## ordered Ti₄FeZn₀.₅Cd₀.₅ (I4/mmm), uniaxial [001] strain of +1.5%, laterally clamped
r2SCAN results
mean distance to the nearest neighbour: 2.711 Å
shortest distance from Fe to its first shell of neighbours: 2.559 Å
longest distance from Fe to its first shell of neighbours: 2.561 Å

## Ba₂Cd₂O₂SeTe (P3m1), using the Ba₂Zn₂O₂SeTe cell parameters
r2SCAN results
mean distance to the nearest neighbour: 2.354 Å
mean distance from the Cd site to its first shell of neighbours: 2.100 Å

## SrTiSb (I4/mmm), using the SrScSb cell parameters
r2SCAN results
mean distance to the nearest neighbour: 3.150 Å
mean distance from the Ti site to its 8 nearest neighbours: 3.160 Å

## ordered Cd₀.₄Zn₀.₆Te (I-4m2), using the Mg₂Zn₃Te₅ cell parameters
r2SCAN results
mean distance to the nearest neighbour: 2.680 Å
mean distance from the Cd site to its 4 nearest neighbours: 2.802 Å